{"compound": "amorphous HfO2 initially with 6.7 OH per nm², after 1.7 per nm² of the OH were replaced with Cl", "system": "recoil ejection of Hf from the surface, Hf pushed directly away from the surface along its normal, 6 Hf-O and 1 Hf-Cl bonds holding it, 3.57 Å beneath the uppermost atom, 1.19 nm² cell at 0 K", "method": "PBEsol on r2SCAN geometries", "remark": "not checked against measurements; a learned potential made the glass", "energy to remove a neutral Hf atom to infinity without relaxation [eV]": 24.70}
{"compound": "slab of Si(100)-(2×1) with each dimer atom capped by one H and 0.8 caps per nm² subsequently exchanged for I", "system": "recoil ejection of I from the surface, PKA: outermost I with 1 I–Si bond to the surface, direction: outward normal, cell: 1.18 nm², temperature: 0 K", "method": "r2SCAN meta-GGA", "remark": "this method missed its lab check on differences between elements' cohesive energies", "energy to remove a neutral I atom to infinity without relaxation [eV]": 3.07}
{"compound": "amorphous SiO2 with 2.1 OSiMe3 and 2.1 OH per nm²", "system": "recoil ejection of H from the surface, kick along the outward normal to the H atom, which has 1 H-O bond to the surface and lies 3.80 Å below the highest atom, 1.45 nm² cell at 0 K", "method": "PBEsol on r2SCAN geometries", "remark": "not checked against measurements; a learned potential made the glass", "energy to remove a neutral H atom to infinity without relaxation [eV]": 5.79}